DFT results

Q: What does RPBE give for S substituting for Si at the (101) twin boundary in MnP-type NiSi (0.99 solute atoms per nm²) (remark: not checked against measurements; a lower structure may exist)?
A: The segregation energy at the most favorable site relative to the corresponding bulk NiSi site, negative if segregating is -0.25 eV.